Calculated properties

| compound | system | theory | remark | ²⁵Mg isotropic hyperfine coupling constant [MHz] | ²⁵Mg axial hyperfine parameter b (A∥ = a + 2b) [MHz] |
|---|---|---|---|---|---|
| rock-salt magnesia | substitutional Zr on the Mg site, charge +1, spin 1/2, about D4h symmetry, nucleus: Mg with 6 O at 2.07 to 2.14 Å, 3.02 Å from the atom with the most spin, mean of 4 alike | DD-PBE0 on HSE06 geometries | the isotropic part lacks core polarization | 0.77 | -0.16 |